First-principles data

According to r²SCAN, CdP3 [Pmmn] has a Fermi-level DOS projected onto Cd 4d orbitals (per eV per Cd atom) of 0.002 and a Fermi-level DOS projected onto P 3p orbitals (per eV per P atom) of 0.085.
According to r²SCAN, Co₅Ga₄Mg [P4/mmm] has a Fermi-level DOS projected onto Co 3d orbitals (per eV per Co atom) of 0.41, a Fermi-level DOS projected onto Ga 4s orbitals (per eV per Ga atom) of 0.007 and a Fermi-level DOS projected onto Ga 4p orbitals (per eV per Ga atom) of 0.086.